## Cs2LiBi (Cmcm), neutral Bi vacancy, 32-atom cell, from the pure elements
DFT-LDA results
remark: doubtful: it includes the strain energy of another functional's geometry
formation energy: 3.1 eV

## ordered Sr2PCl0.5Br0.5 (P2/m), neutral lithium in an interstitial position (Li_{i}), 32-atom cell, from the pure elements
r2SCAN+D3(BJ) results
formation energy: 1.0 eV

## NiCoTi2Si2 (Pmc21), neutral cobalt-on-nickel antisite defect (Co_{Ni}), 24-atom cell, from the pure elements
DFT (r2SCAN) results
formation energy: 0.3 eV

## GaPt3Sr4 (Pmm2), neutral missing strontium atom (v_{Sr}) (next to 6 Pt), 32-atom cell, from the pure elements
PET-OMat-S (machine-learned potential) results
formation energy: 2.8 eV

## ordered Cd0.5Zn0.5In2O4 (C2/m), neutral missing oxygen atom (v_{O}) (next to 3 In and 1 Zn), 28-atom cell, from the pure elements
DFT (PBEsol) results
formation energy: 3.4 eV

## K3CrH6 (Fm-3m), neutral K vacancy (6-fold site), 40-atom cell, from the pure elements
PET-OMat-S (machine-learned potential) results
formation energy: 1.0 eV

## RhTi3Hf2 (R-3m), neutral hafnium-on-titanium antisite defect (Hf_{Ti}), 24-atom cell, from the pure elements
DFT (PBEsol) results
formation energy: 0.3 eV

## RhIrMo2 (Pmm2), neutral missing rhodium atom (v_{Rh}), 32-atom cell, from the pure elements
hybrid DFT (HSE06) results
remark: doubtful: it includes the strain energy of another functional's geometry
formation energy: 3.8 eV